When Ti₂Co₃Ge₂ (R3m, rhombohedral) is calculated with r2SCAN, the ρλ along the worst axis is 30.5 ×10⁻¹⁶ Ω m² and the current spin polarization is 100 %. We ran r2SCAN on SrPd2In2 (P4/nmm) and found that its mean atoms-in-molecules (AIM) basin volume for Sr is 20.1 Å3, its mean atoms-in-molecules (AIM) basin volume for Pd is 25.7 Å3 and its mean atoms-in-molecules (AIM) basin volume for In is 23.0 Å3. When TiRuRhIr (Pmmm, orthorhombic) is calculated with r2SCAN, the avg. Im ε_inter for λ from 800 to 2500 nm is 44. When CaMn(SO4)2 (C2/m) is calculated with GW (G0W0@r²SCAN), the theoretical E_gap is 7.44 eV. When Rb₂Li₂PuSe₄ (C2/m, monoclinic) is calculated with r²SCAN+rVV10 shifted to the HSE06 gap, the zero-frequency electronic refractive index is 2.32, the electronic part of the relative permittivity (εel) is 5.37, the refractive index at a wavelength of 589 nm is 2.58, the zero-frequency electronic birefringence Δn(0) is 0.263, the birefringence at a wavelength of 589 nm is 0.315 and the photon energy at which the direct absorption coefficient reaches 1 μm⁻¹ is 1.65 eV. We ran r2SCAN on CaLaPt (P4/mmm) and found that its shear modulus μ is 20.8 GPa, its E is 54.9 GPa, its transverse contraction ratio is 0.32, its calculated density is 6.22 g/cm^3, its incompressibility K is 50.4 GPa and its universal elastic anisotropy index is 0.95. When Ba₂Sr₃Si₇ (P6̄2m, hexagonal) is calculated with r2SCAN, the volume is 26.6 Å³/atom. When ordered Rb₀.₅Na₀.₅TaO₃ (P4/mmm, tetragonal) is calculated with HSE06, the theoretical E_gap is 3.60 eV.